Calculated properties

a-As28Sb6Te52Se14 by r2SCAN+rVV10 (remark: a learned potential made the glass) => mass density 5.26 g/cm³
a-Hf16.67Si16.67O66.67, interstitial Cu by HSE06 (remark: this method failed its lab check; a learned potential made the glass) => std. dev. of the +2/+1 charge transition level (above VBM, over sites) 0.33 eV, std. dev. of the +1/0 charge transition level (above VBM, over sites) 0.37 eV, std. dev. of the 0/-1 charge transition level (above VBM, over sites) 0.22 eV, std. dev. of the +1/-1 charge transition level (above VBM, over sites) 0.21 eV
a-Al50N50, vacancy on the N site by HSE06 (remark: this method missed its lab check in oxides; a learned potential made the glass; only 3 of 6 sites gave a value; often inside a band) => standard deviation of the site distribution of vertical levels for the 0 to -1 transition, referenced to the valence band top 0.02 eV
a-Ge22Te43S35 by r2SCAN with HSE06's shift (remark: a learned potential made the glass; this method failed a lab check: Tauc gap, between like materials) => calculated optical band gap (Tauc) 0.886 eV